DFT-r2SCAN gives Pt$_5$NbMg$_4$ in P4/mmm, No. 123 an absorption cross section per unit volume of a small sphere in water from 400 to 700 nm of 18 μm²/μm³ and an absorption cross section per unit volume of a small sphere in water from 700 to 1350 nm of 3.8 μm²/μm³.

DFT-r2SCAN gives Hf2ZrAgN in P4/mmm an absorption cross section per unit volume of a small sphere in water from 400 to 700 nm of 13 μm²/μm³ and an absorption cross section per unit volume of a small sphere in water from 700 to 1350 nm of 5.2 μm²/μm³.

DFT-r2SCAN gives InZn$_3$Pd$_{12}$ in P4/mmm, No. 123 an absorption cross section per unit volume of a small sphere in water from 400 to 700 nm of 18 μm²/μm³ and an absorption cross section per unit volume of a small sphere in water from 700 to 1350 nm of 5.2 μm²/μm³.

DFT-r2SCAN gives beta-LiSn in I41/amd an absorption cross section per unit volume of a small sphere in water from 400 to 700 nm of 12 μm²/μm³ and an absorption cross section per unit volume of a small sphere in water from 700 to 1350 nm of 5.6 μm²/μm³.

DFT-r2SCAN gives PtRh$_2$Mo$_2$ in C2/c, No. 15 an absorption cross section per unit volume of a small sphere in water from 400 to 700 nm of 7.0 μm²/μm³ and an absorption cross section per unit volume of a small sphere in water from 700 to 1350 nm of 2.7 μm²/μm³.

DFT-r2SCAN gives In$_3$Ni$_5$Ge$_2$ in Cmcm, No. 63 an absorption cross section per unit volume of a small sphere in water from 400 to 700 nm of 16 μm²/μm³ and an absorption cross section per unit volume of a small sphere in water from 700 to 1350 nm of 6.5 μm²/μm³.

DFT-r2SCAN predicts that Au$_3$Pt$_2$Sr in P6/mmm, No. 191 has an absorption cross section per unit volume of a small sphere in water from 400 to 700 nm of 20 μm²/μm³ and an absorption cross section per unit volume of a small sphere in water from 700 to 1350 nm of 5.8 μm²/μm³.

DFT-r2SCAN gives Ga$_7$InCa$_2$ in P$\bar{4}$m2, No. 115 an absorption cross section per unit volume of a small sphere in water from 400 to 700 nm of 9.2 μm²/μm³ and an absorption cross section per unit volume of a small sphere in water from 700 to 1350 nm of 4.3 μm²/μm³.